Simulation summary

Calculations on trigonal BNTe [P321, trigonal] with r2SCAN meta-GGA yield a formation energy of -0.88 eV/atom.
With r²SCAN with spin-orbit coupling, we obtain for Pb2InSe2I [P3m1] a Rashba coefficient of the valence edge in r2SCAN of 1.78 eV Å and a valley splitting of the valence edge in r2SCAN of 0.000 meV.
With Boltzmann equation in r²SCAN, we obtain for RhSCl [F-43m] (temperature: 300) a mean lattice thermal conductivity in r2SCAN at 300 K of 11.4 W/(m K).
With r2SCAN meta-GGA, we obtain for MoBeB [Pmmm] a volume of 9.3 Å³/atom.
Calculations on rhombohedral RbNbS2 [R3m, rhombohedral] with r²SCAN+rVV10 yield a volume of 20.9 Å³/atom.
Calculations on orthorhombic SrCuThPS2 [Cmcm, orthorhombic] with r²SCAN+rVV10 yield a volume of 23.1 Å³/atom.
Calculations on orthorhombic CsYZnTe3 [Cmcm, orthorhombic] (element: Cs) with DFT (PBEsol) yield a lowest frequency by PBEsol among the optical phonons at the zone's centre and the waves that double the cell of 11 cm⁻¹.
With r2SCAN meta-GGA, we obtain for ScRh2Al [Fm-3m] a phonon-limited resistivity at 300 K of 7.2 μΩ cm.
With DD-r²SCANH with spin-orbit coupling, we obtain for tetragonal Na2ZnSnS4 a calculated band gap of 3.92 eV. Experimentally, it has a band gap of 3.1 eV (tetragonal).
Calculations on monoclinic Hg2Ge2O5 [C2, monoclinic] with HSE06 hybrid DFT yield an electronic permittivity of 3.22, a lowest optical vibration at Γ of 30 cm⁻¹ and a highest vibration at Γ, with the longitudinal shift of 947 cm⁻¹.
With r2SCAN meta-GGA, we obtain for hexagonal Li4P [P-6m2, hexagonal] a density of 1.17 g/cm³, a cohesive energy of 2.45 eV/atom and a states at Fermi level of 0.109 per eV per atom.
With r²SCAN with independent particles and rev-vdW-DF2's gap, where absorption reaches 1 per μm, we obtain for LiZnN [P63mc] a photon energy at which absorption reaches 1 per μm of 0.40 eV.